According to PET-OMAD-S+D3(BJ) (machine-learned potential), AuI (space group Cmcm) has a formation energy of -0.08 eV per atom. In experiments on AuI (P42/ncm), the formation enthalpy is 0.2 kcal/mol, or 0.0043 eV/atom (298 K).
According to HSE06 hybrid DFT, NaCaLuF6 (space group P3, trigonal) has a density of 5.364 g/cm³, a mean distance to the nearest neighbour of 2.292 Å, a lattice constant a of 5.975 Å, a lattice constant c of 3.525 Å and a mean distance from the Lu site to its 9 nearest neighbours of 2.298 Å.
According to HSE06 hybrid DFT, Y4BiS3 (space group I4/mmm, tetragonal) has a formation energy of -1.81 eV per atom.
At the r2SCAN meta-GGA level, WMo5N3 (space group P3m1) (+3% biaxial strain in the (0001) plane, other dimensions held) shows a mean distance to the nearest neighbour of 2.181 Å, a shortest distance from N to its first shell of neighbours of 2.177 Å and a longest distance from N to its first shell of neighbours of 2.202 Å.